DFT results

DFT (PBEsol) run on Ba2F2BrCl (#99), neutral H interstitial, 24-atom simulation cell finished: cell spin magnetic moment = 1 Bohr magnetons, max. atomic spin moment ms = 0.301 Bohr magnetons
PBE+D3(BJ) run on Pt2Se3Te (P3m1) finished: cell parameter a = 3.850 angstrom, lattice parameter c = 9.666 angstrom, ρ_calc = 10.10 g/cm^3, nearest-neighbor distance averaged over all atoms = 2.568 angstrom, average spacing between adjacent layers = 9.666 angstrom
r2SCAN meta-GGA run on Ga5P2As3 (R3m), (11-20) surface, 8.0 Å film (remark: doubtful: it includes the strain energy of another functional's geometry) finished: γ_surf = 0.76 J m-2
DFT (PBEsol) run on δ-MoN (#186), W replacing Mo (site 2 of 2), dopant: W, 4.17% finished: cell parameter a = 5.686 angstrom, lattice parameter c = 5.626 angstrom, mean dopant-site bond length (CN = 6) = 2.150 angstrom, relative change in volume per atom = 0.001 %
PBE+D3 run on ordered In0.5Ga0.5Se (#186) finished: directionally averaged hole effective mass (harmonic mean) = 0.139 mₑ
r²SCAN+rVV10 run on 3R-WS2, 2D sheet, layer number N = 1 finished: calculated smallest direct gap = 2.055 eV; vs expt.: bulk WS2 (3R, R3m): smallest direct gap = 2.06 eV (77 K, A exciton transition energy, exciton binding not added)
r²SCAN+D3(BJ) run on 4H-CdI2, 2D sheet, 3 layers thick finished: E_vac − E_VBM = 6.61 eV
DFT (PBE) run on Hf4PtCd, (100)-oriented film, film thickness ca. 12 Å, Miller indices {001} in the underlying tetragonal lattice, Zr substitution at the outermost Hf positions finished: electronic density of states near the Fermi level (within about 0.2 eV) = 1.251 states/eV per atom
DFT (PBEsol) run on In2AlAs2Sb (P3m1), (11-20) surface, 6.5 Å film finished: E_vac − E_VBM = 4.98 eV
DFT (PBEsol) run on PtPdSi (#119), neutral Pd antisite on the Si site, 24-atom supercell, elemental reference states finished: formation energy E_f = 3.09 eV
DFT (PBEsol) run on RuNiSi2, (110)-oriented film, ≈8-Å-thick layer finished: workfunction = 4.79 eV
vdW-DF run on SnGe2SeTe2(010) slab (#156), d_slab = 8.5 Å finished: E_vac − E_CBM = 3.99 eV
DFT (PBEsol) run on ordered Sc0.5Ga0.5N(11-20) slab (#156), d_slab = 10.1 Å finished: E_vac − E_VBM = 4.39 eV
r2SCAN meta-GGA run on In6P2Sb3As (#25) finished: E_mix (ref. In3PAs2 and In3PSb2, both Pmm2) = 15.15 meV per atom
SCAN run on ordered Al0.5Ga1.5NP (#6) (remark: doubtful: it includes the strain energy of another functional's geometry) finished: E_mix (ref. Ga2NP and Al2NP, both Pmn21) = -33.27 meV per atom
r2SCAN meta-GGA run on ordered KBr0.75Cl0.25 (#221) finished: cell volume per atom = 34.9 Å3/atom